According to DFT-r2SCAN, N_O-H complex near the a-Al2O3/a-InGaZn4O7 interface (2.2 Å into the amorphous InGaZn4O7 from interface 1) (remark: one site in one model; shallow levels aren't counted; the passivant doesn't stay bonded at the defect; includes a wider rearrangement of the stack; a more oxidized form may be more stable; its depth differs with its charge) has an equilibrium trap charge state with E_F at E_v of a-InGaZn4O7 of 6 e and a stable charge state at the CBM of amorphous InGaZn4O7 of 0.00 e.

According to HSE06//r2SCAN+rVV10, the clean (110) surface of rutile-phase GeO2 following HF adsorption to a coverage of 3.7 molecules/nm² (1.07 nm² cell) (remark: sensitive to the slab's thickness) has a vacuum level shift relative to the unmodified surface, referenced to the electrostatic potential deep in the slab of -0.20 eV.

According to PBEsol ΔSCF on r2SCAN+rVV10 geometries, a Ti atom (in Cl3H5HfN3Ti; bonded to 2 N and 3 Cl, and to N of the surface) of the adsorbed product of the step Hf-N-H* + TiCl4 → Hf-N-TiCl3* + HCl (earlier: HfCl4 binds at N-H and loses Cl as HCl, then NH3 replaces the grafted group's Cl with NH2, releasing HCl (three times)) on (0001) face of beta-Si3N4 bearing 6.0 NH2 and 6.0 NH species per square nanometre (coverage 0.67 per nm²) (remark: its lab check passed, but had no case like this; its calibration, in a metal, may not carry over; the product may have lower forms; less sure, as electrons probably drifted into a level that the hole pulls down; less sure for a transition metal in a compound) has a Ti 2p3/2 core-level binding energy (CLBE, from the surface's pre-adsorption vacuum level, aligned to one measured peak) of 460.27 eV.

According to r2SCAN on HSE06 geometries, V_Al–H_i in theta-aluminum(III) oxide (charge +1, spin 3/2, on the Al site with 4 O at a mean 1.77 Å, about Cs symmetry, nucleus: O with 2 Al at 1.91 Å, with the most spin) (remark: in a test radical the isotropic part was over 25% off the all-electron value) has an isotropic part of the ¹⁷O hyperfine tensor of -34.2 MHz and a ¹⁷O dipolar hyperfine coupling T (A∥ = a_iso + 2T) of -42.9 MHz.

According to DFT-r2SCAN, Cu diffusion along the coincidence interface of Ru(0001) with Ti-terminated TiN(111) (matched at 16:13 surface cells, rotated by 13.9°, TiN strained by 0.3% and 0.3%) (remark: this method missed its lab check; an idealized interface) has a segregation energy from the energetically most favorable site in bulk ruthenium (negative if exothermic) of -0.62 eV.

According to ωB97M-V//r2SCAN+rVV10, EtSH adsorbed on Ge(100)-(2×1), with one SH and one H on each dimer, and every SH on the same side of the row (coverage 0.78 per nm², intact) (remark: not checked against measurements) has an adsorption energy (negative if bound) of -0.45 eV.

According to RPBE on rescaled rev-vdW-DF2 geometries, B penetration into Ru(10-10) (1.4 B atoms/nm², from its most stable site on the surface to that up to 2.15 Å deep) (remark: not checked against measurements) has an overall electronic energy barrier (w/o ZPVE) of 1.41 eV.

According to r2SCAN with semicore states, an O atom (bonded to 3 In at 2.10 to 2.12 Å) in amorphous indium zinc oxide with an atomic In:Zn ratio of 5:1 (defect-free, quenched sample 6) (remark: such values missed their lab check; a learned potential made the glass) has a NQCC C_Q for ¹⁷O of 4.85 MHz.

At the DFT-HSE06 level, Fe_Ga–V_Ga in alpha-gallium mononitride (net spin 3 μB at charge +1 and 2 μB at charge 0) (remark: the spin is unsure; may be a broken-symmetry spin state) shows a configuration coordinate displacement ΔQ for the +1/0 transition of 1.70 amu^½ Å and a largest single-atom relaxation between charge states +1 and 0 of 0.18 Å.

At the HSE06 (partly with r2SCAN force constants) + T-matrix and Boltzmann transport level, interstitial Si in α-Ga2O3 (space group R-3c) (charge +4, no free-carrier scattering, 1e20 defects/cm³, averaged over directions) (remark: the same calculation in r2SCAN missed its lab check on dopants that give free carriers; the defect's scattering is probably a little low) shows a LTC at 300 K with a 20 nm boundary MFP of 4.52 W m⁻¹ K⁻¹, a LTC at 300 K with a 100 nm boundary MFP of 6.27 W m⁻¹ K⁻¹ and a LTC at 300 K with a 1000 nm boundary MFP of 8.81 W m⁻¹ K⁻¹.

At the LAK on r2SCAN geometries level, an O atom (bonded to 1 Ga and 3 Zn; 2.56 Å from the defect) at an O vacancy holding one H (charge -1; as H on metal; the missing O was bonded to 4 Zn; nearest metals Zn at 1.6 Å, Zn at 1.8 Å, Zn at 1.8 Å, Zn at 2.3 Å and Zn at 3.1 Å) in a-InGaZnO (In:Ga:Zn = 1:3:6) (remark: such values missed their lab check; a learned potential made the glass; metals trap two of the electrons, and in HSE06 such forms are almost never as stable as charge +1) shows a NQCC C_Q for ¹⁷O of -3.31 MHz.

According to DFT-PBEsol, the band of the bend of OH bonded to Si (mixed with the Si-O stretch of OH bonded to Si; motion of the slab's own bonds; the lower in wavenumber of 2 such; one mode per cell) at the reacting site before the step O-MoCl4* + H2O → O-MoCl3(OH)* + HCl (earlier: MoCl5 binds at O-H and loses Cl as HCl) on α-cristobalite SiO2(101) with 4.9 single silanols per nm² (1.6 nm² cell) (remark: such values missed their lab check in r2SCAN+rVV10) has a harmonic vibrational frequency of 887 cm-1.

At the DFT-r2SCAN level, the point defect Zn_Ga in GaAl3P4 (space group P-43m) (an ordered alloy) shows a net atomic charge of Zn from Bader analysis, defect charge state -1 of 0.66 e.

At the DFT-r2SCAN level, Zr on Nb's site in NbSi2 (space group P6222) (rich limits set by the pure elements or spontaneous vacancies, ignoring other compounds) (remark: not checked against measurements) shows a Zr impurity formation energy in the Nb-rich limit, referenced to bulk Zr of 0.18 eV and a Zr impurity formation energy in the Si-rich limit, referenced to bulk Zr of -1.42 eV.

At the HISS level, interstitial hydrogen in amorphous indium titanium oxide (In:Ti = 5:1) (remark: a learned potential made the glass; not checked against measurements; only 6 of 18 sites gave a value) shows a standard deviation over sites of the lowest single-hop barrier, charge -1, from H on metal to a hydroxyl of 0.40 eV.

At the LC-ωPBE-D3(BJ)/SMD//B3LYP-D4 level, the aqueous reaction HF + Ga(NH2)2(NH3)(NHGa(NH2)2(NH3)) → GaF(NH2)2(NH3) + Ga(NH2)3(NH3) (undissociated molecules at 1 mol/L in pure water, no explicit solvent) (remark: checked against only a few measurements; the continuum hydrates HF too weakly) shows a Δ_rG(25 °C) of -71.4 kJ/mol.

At the PBEsol ΔSCF on r2SCAN+rVV10 geometries level, a surface Cu atom (bonded to 8 Cu, and to N of the adsorbate; 0.2 Å above the adsorbate-free surface's top heavy atom; one of 3 alike) beside reacted Sn(NMe2)4 (split into C6H18N3Sn (on Cu) and C2H6N (on Cu)) on adsorbate-free Cu (100) facet (coverage 0.99 per nm²) (remark: its lab check passed, but had no case like this; other products may be lower) shows a Cu 2p3/2 core-level binding energy relative to E_F (calibrated against one experimental peak) of 932.42 eV and a Cu 2p3/2 binding energy shift relative to the substrate peak of -0.39 eV.

At the r2SCAN+rVV10 level, HfCp(NMe2)3 adsorbed on hydroxylated monoclinic ZrO2(-111), with 4.5 bridging OH per nm² (coverage 0.75 per nm², intact) (remark: partly dissociated, with a bond stretched by over 18%; at best metastable, as a reacted form is lower in r2SCAN+rVV10; a bond of the surface opens) shows a minimum Hf-O distance between adsorbate Hf and surface O of 2.09 Å, a largest change in Hf-C bond length on adsorption of 1.474 Å, a largest change in Hf-N bond length on adsorption of 0.189 Å and a largest change in C-N bond length on adsorption of 0.036 Å.

At the PBEsol ΔSCF on HSE06 geometries level, an N atom (bonded to 4 Si at 1.78 to 1.96 Å; 2.1 Å from the defect's centre; 4.1 Å into the amorphous Si3N4 from the interface at the N face (000-1) of Al0.25Ga0.75N) at an N vacancy (charge +3; 4.0 Å into the amorphous Si3N4 from the interface at the N face (000-1) of Al0.25Ga0.75N) in a stack of polar-oriented Al0.25Ga0.75N with Si3N4 overlayers (remark: atoms' shifts narrowly missed their lab check; one small model of the interface; includes this model's interface dipole) shows a ΔBE(N 1s) vs. the interior average of defect-free Al0.25Ga0.75N of 2.39 eV, a ΔE_init(N 1s) relative to the mean binding energy inside defect-free Al0.25Ga0.75N of 1.90 eV and a N 1s final-state shift vs. the average peak position in the interior of the pristine Al0.25Ga0.75N of 0.49 eV.

According to DFT-HSE06, Al_Sn–Sb_Sn in rutile tin(IV) oxide (space group P42/mnm) (charge +1, spin 1/2, about C1 symmetry, nucleus: Sn with 6 O at 2.06 to 2.09 Å, 3.67 Å from the atom with the most spin) (remark: the isotropic part lacks core polarization) has a tin-119 hyperfine tensor eigenvalue with the smallest absolute value of 20.5 MHz, a principal ¹¹⁹Sn hyperfine coupling constant of intermediate magnitude of 21.5 MHz and a principal ¹¹⁹Sn hyperfine coupling constant of largest magnitude of 22.0 MHz.

At the transition-state theory on PBEsol level, an isolated In adatom at a close-packed step edge of Ta(110) (remark: the same calculation in r2SCAN+rVV10 missed its lab check on barriers) shows a Γ_edge per path for hops along the step foot at 25 °C of 1.3e+08 s⁻¹, a Γ_edge per path for hops along the step foot at 100 °C of 8.7e+08 s⁻¹, a Γ_edge per path for hops along the step foot at 250 °C of 7.7e+09 s⁻¹ and a Γ_edge per path for hops along the step foot at 400 °C of 2.6e+10 s⁻¹.

At the ωB97X-D3(BJ) level, the reactant complex (RC) of the protolysis Ta(OH)3F2(g) + H2O(g) → Ta(OH)4F(g) + HF(g) (singlet) shows a length of the Ta–F bond that is cleaved in the reaction of 1.93 Å, a bond order (Mayer) of the Ta–F bond broken on going from reactants to products of 0.91, a length of the H–O bond that is cleaved in the reaction of 0.97 Å, a bond order (Mayer) of the H–O bond broken on going from reactants to products of 0.96, a d(Ta–O) for the bond formed by the reaction of 2.34 Å and a Mayer bond order of the new Ta–O bond made by the reaction of 0.32.

According to DFT-r2SCAN, the complex of an interstitial H atom and a substitutional P_Mo defect in Mo (molybdenum) (space group Im-3m) (108-site supercell, 4.21 Å apart, sharing 1 host neighbour, H beside 4 Mo) has a P off-site displacement of 0.02 Å.

At the HSE06 ΔSCF on r2SCAN geometries level, O_C–Sc_Si in 4H-carborundum (4H polytype, charge +1, on the C site with 4 Si at 1.88 to 1.90 Å and the Si site with 4 C at 1.88 to 1.89 Å, atom: O with 3 Si at 1.92 to 1.93 Å and 1 Sc at 2.12 Å, part of the defect) (remark: such values missed their lab check) shows an O 1s XPS chemical shift vs. O on the C site (q = +2) of -0.36 eV.

According to HSE06 ΔSCF on r2SCAN geometries, an In atom (neighbours O at 2.14, 2.14, 2.19, 2.20 and 2.39 Å; H at 1.78 Å; nearest metal In at 2.97 Å; 1.78 Å from the defect) at interstitial H (charge -1; as H on metal; nearest metals In at 1.8 Å, In at 1.9 Å, In at 2.9 Å, In at 3.0 Å and Ga at 3.7 Å) in amorphous In-Ga oxide (In:Ga = 2:1) (remark: not checked against measurements; a learned potential made the glass; usually not the lowest form at this charge; without the cell's charged background, about 0.2 eV higher per unit of positive charge) has an In 3d core-level binding energy shift relative to the In average in the defect-free film of -0.40 eV.

At the rev-vdW-DF2 level, the reaction acac* + H2O2* → Hacac* + OOH* on Pt(111) (Hacac: acetylacetone (enol), acac: acetylacetonate) shows a length of the breaking O-H bond in the transition state of 1.16 Å, an O···H distance in the TS geometry (bond making) of 1.29 Å, an imaginary frequency of the transition state (magnitude, rigid slab) of 416 cm-1, a net charge on the adsorbate at the saddle point (Bader partitioning) of -0.36 e and a change in forward activation energy on including zero-point energy of -0.07 eV.

According to HISS, the point defect Re_Al in wurtzite aluminium nitride (net spin 1 μB at charge +1 and 0 μB at charge 0) has a configuration coordinate displacement ΔQ for the +1/0 transition of 1.83 amu^½ Å and a largest single-atom relaxation between charge states +1 and 0 of 0.12 Å.

At the DFT-r2SCAN level, the point defect Mo_Ti in TiSi (titanium monosilicide) (space group Pnma) (rich limits set by the pure elements or spontaneous vacancies, ignoring other compounds) (remark: not checked against measurements) shows a Mo impurity formation energy in the Ti-rich limit, referenced to bulk Mo of 1.06 eV and a Mo impurity formation energy in the Si-rich limit, referenced to bulk Mo of -0.55 eV.

According to DFT-r2SCAN, Mn diffusion along the coincidence interface of Rh(111) with Al-terminated α-Al2O3(0001) (matched at 3:1 surface cells, rotated by 30°, Al2O3 strained by -2.2% and -2.2%) (remark: this method missed its lab check; an idealized interface; the cell's two interfaces act on each other across the thin layer) has a segregation energy from the energetically most favorable site in bulk rhodium (negative if exothermic) of -0.24 eV.

According to DFT-HSE06, O vacancy with added H near the amorphous HfO2/amorphous Al2O3 interface (5.5 Å into the amorphous HfO2 from interface 1) (remark: one site in one model; the passivant doesn't stay bonded at the defect; its depth differs with its charge; this method missed its lab check) has an isotropic 177Hf hyperfine splitting constant of the atom bearing the most spin density, in the +2 charge state of 103.9 MHz.

At the r2SCAN-D4//ωB97X-D3(BJ) level, the gas-phase dissociative electron attachment e⁻ + Hf(OMe)4(PMe3) → Hf(OMe)3(PMe3) + OCH3⁻ (remark: not checked against measurements) shows a thermodynamic threshold (T = 0 K) of 3.38 eV.

At the PBEsol on rescaled r2SCAN geometries level, the V_Si–B complex in Mo3Si (trimolybdenum silicide) (space group Pm-3n) (remark: not checked against measurements) shows a log₁₀(N_vac/N_host) for a trapped B fraction of 0.5 at T = 100 °C of -72.9, a log₁₀(N_vac/N_host) for a trapped B fraction of 0.5 at T = 400 °C of -40.5 and a log₁₀(N_vac/N_host) for a trapped B fraction of 0.5 at T = 800 °C of -25.5.